{"compound": "Sc2Co12B7", "space_group": "P-6", "method": "DFT-r2SCAN", "nearest neighbours (Co–B) [Å]": 1.98, "nearest neighbours (Sc–B) [Å]": 2.58}
{"compound": "Co2RhAl8", "space_group": "Immm", "method": "DFT-r2SCAN", "nearest neighbours (Co–Al) [Å]": 2.46, "nearest neighbours (Al–Al) [Å]": 2.57, "nearest neighbours (Rh–Al) [Å]": 2.61}
{"compound": "Cs3KPu2Br9", "space_group": "P-1", "method": "r2SCAN+U", "nearest neighbours (Pu–Br) [Å]": 2.88, "nearest neighbours (K–Br) [Å]": 3.10, "nearest neighbours (Cs–Br) [Å]": 3.77}
{"compound": "CsMnH3", "space_group": "P6_3/mmc", "method": "DFT-r2SCAN", "nearest neighbours (Mn–H) [Å]": 1.92, "nearest neighbours (Cs–H) [Å]": 3.22}